Sr₂AuAl₇ in P4̄m2 by r2SCAN => volume 21.7 Å3/atom